DFT results

Mn2ZnC (R-3m), (11-20) surface, 5.6 Å film; DFT (PBEsol); electronic DOS in a window of about ±0.2 eV centered on the Fermi energy 0.559 states/eV per atom; degree of spin polarisation around EF -27.32 %; largest local spin magnetic moment μ_spin 2.398 Bohr magnetons
B3 Ir2(10-10) surface (P63/mmc, hexagonal), 10.7 Å thick film; r2SCAN meta-GGA; electronic DOS in a window of about ±0.2 eV centered on the Fermi energy 0.236 states/eV per atom
Cu2 In1 Sn1 (Pmmn, orthorhombic); HISS+SOC; electronic DOS in a window of about ±0.2 eV centered on the Fermi energy 0.277 states/eV per atom
Bi3 Mg8 Pt2(110) surface (Cmmm, orthorhombic), 15.3 Å thick film; BLYP; electronic DOS in a window of about ±0.2 eV centered on the Fermi energy 0.372 states/eV per atom
Ba3Ag2Sn2, (001) film, about 8 Å thick (on the ordered crystal's own axes), with Si for the outermost Sn; rMS-RPBEl; electronic DOS in a window of about ±0.2 eV centered on the Fermi energy 0.612 states/eV per atom
1T-TaTe2 (P-3m1), sheet, 2 layers; rVV10; electronic DOS in a window of about ±0.2 eV centered on the Fermi energy 0.648 states/eV per atom
Ag5 Ca6 Ir1(010) surface (Cmmm, orthorhombic), 7.6 Å thick film; DFT (PBEsol) (remark: doubtful); electronic DOS in a window of about ±0.2 eV centered on the Fermi energy 0.547 states/eV per atom
YSc2Ir3 (P4/mmm); DFT-LDA (remark: doubtful); electronic DOS in a window of about ±0.2 eV centered on the Fermi energy 0.298 states/eV per atom
Ti5WGe2Si2 (Cmmm), (010) surface, 6.5 Å film; r2SCAN+SOC; electronic DOS in a window of about ±0.2 eV centered on the Fermi energy 0.754 states/eV per atom
Ag2 Au1(100) surface (Immm, orthorhombic), 7.1 Å thick film; HSE06 hybrid DFT (remark: doubtful); electronic DOS in a window of about ±0.2 eV centered on the Fermi energy 0.328 states/eV per atom
As1 La1 Ni1 Rh1 Sn1(100) surface (P4/nmm, tetragonal), 8.6 Å thick film; r2SCAN+rVV10; electronic DOS in a window of about ±0.2 eV centered on the Fermi energy 0.725 states/eV per atom
Ga1 Ni1 V4(100) surface (Cmmm, orthorhombic), 5.9 Å thick film; HISS; electronic DOS in a window of about ±0.2 eV centered on the Fermi energy 0.539 states/eV per atom
Fe4 Ga1 Hf5(110) surface (P4/mmm, tetragonal), 8.8 Å thick film; r2SCAN meta-GGA; electronic DOS in a window of about ±0.2 eV centered on the Fermi energy 0.663 states/eV per atom; degree of spin polarisation around EF -31.57 %; largest local spin magnetic moment μ_spin 2.396 Bohr magnetons
Ba1 Co1 Ni1 P2, (100) surface slab, approximately 8 Å thick, with Sr on the outermost Ba sites; r2SCAN meta-GGA; electronic DOS in a window of about ±0.2 eV centered on the Fermi energy 0.562 states/eV per atom
Mo1 Ta2 Ti1(010) surface (Immm, orthorhombic), 4.6 Å thick film; LDA (VWN); electronic DOS in a window of about ±0.2 eV centered on the Fermi energy 1.576 states/eV per atom
Sr3Ga4 (Immm), (010) surface, 11.8 Å film; GAM; electronic DOS in a window of about ±0.2 eV centered on the Fermi energy 0.814 states/eV per atom
Ta3Mo (Fm-3m), (110) surface, 4.6 Å film; HSE06 hybrid DFT; electronic DOS in a window of about ±0.2 eV centered on the Fermi energy 0.924 states/eV per atom
La1 P2 Sc1, (11-20) surface slab, around 12 Å in thickness, indices relative to the ordered structure's axes, outermost La exchanged for Y; r2SCAN meta-GGA; electronic DOS in a window of about ±0.2 eV centered on the Fermi energy 0.225 states/eV per atom
Ba1 Pd1 Si3(100) surface (I4mm, tetragonal), 8.7 Å thick film; HISS (remark: doubtful); electronic DOS in a window of about ±0.2 eV centered on the Fermi energy 0.296 states/eV per atom
Ni1 Si1 Ta1(10-11) surface (R-3m, rhombohedral), 9.9 Å thick film; DFT (PBEsol); electronic DOS in a window of about ±0.2 eV centered on the Fermi energy 0.733 states/eV per atom
Ba2 Cd1 (I4/mmm, tetragonal); OFR2; electronic DOS in a window of about ±0.2 eV centered on the Fermi energy 1.046 states/eV per atom; mean Fermi velocity ⟨vF⟩ 4.051 10⁵ m/s
Mn2 Si1 W1(110) surface (Fm-3m, cubic), 10.1 Å thick film; DFT (PBEsol); electronic DOS in a window of about ±0.2 eV centered on the Fermi energy 0.761 states/eV per atom; degree of spin polarisation around EF -27.04 %; largest local spin magnetic moment μ_spin 1.292 Bohr magnetons
Ag1 Pt1, (110) surface slab, ≈8-Å-thick layer, film plane {100} in the underlying cubic frame, outermost Ag exchanged for Au; HSE06 hybrid DFT; electronic DOS in a window of about ±0.2 eV centered on the Fermi energy 0.433 states/eV per atom
La1 Mg2 Y2(001) surface (Cmcm, orthorhombic), 8.2 Å thick film; HSE06 hybrid DFT; electronic DOS in a window of about ±0.2 eV centered on the Fermi energy 1.016 states/eV per atom
Au1 In4 Pd1(101) surface (P4/mmm, tetragonal), 14.9 Å thick film; vdW-DF3-opt2; electronic DOS in a window of about ±0.2 eV centered on the Fermi energy 0.435 states/eV per atom
ScTiN (Pnma), (100) surface, 10.6 Å film; r2SCAN meta-GGA (remark: doubtful: the cells may differ in a second way, such as a distortion that only some of them made, so their differences needn't come from the stated change); electronic DOS in a window of about ±0.2 eV centered on the Fermi energy 0.686 states/eV per atom
Al2 Cu1 Sc3(101) surface (P4/mmm, tetragonal), 9.2 Å thick film; HISS; electronic DOS in a window of about ±0.2 eV centered on the Fermi energy 0.439 states/eV per atom
Ni5Cu (P4/mmm); r2SCAN+rVV10; electronic DOS in a window of about ±0.2 eV centered on the Fermi energy 1.135 states/eV per atom; degree of spin polarisation around EF -72.42 %; largest local spin magnetic moment μ_spin 0.785 Bohr magnetons
Pd5 V4, (001) surface slab, approximately 7 Å thick, with Pt on the outermost Pd sites; DFT (PBEsol); electronic DOS in a window of about ±0.2 eV centered on the Fermi energy 1.093 states/eV per atom; degree of spin polarisation around EF 0.96 %; largest local spin magnetic moment μ_spin 0.360 Bohr magnetons
C4 Hf5 N1, (100) surface slab, slab thickness ca. 11 Å, Miller indices {310} referred to the underlying cubic lattice; HSE06 hybrid DFT; electronic DOS in a window of about ±0.2 eV centered on the Fermi energy 0.098 states/eV per atom
Al5 Ba1 Ni1 Pt1 (Imm2, orthorhombic); r2SCAN+rVV10; electronic DOS in a window of about ±0.2 eV centered on the Fermi energy 0.298 states/eV per atom
Mn5 Nb4 Zr1(110) surface (P4/mmm, tetragonal), 8.6 Å thick film; DFT (PBEsol); electronic DOS in a window of about ±0.2 eV centered on the Fermi energy 0.897 states/eV per atom; degree of spin polarisation around EF -32.50 %; largest local spin magnetic moment μ_spin 1.791 Bohr magnetons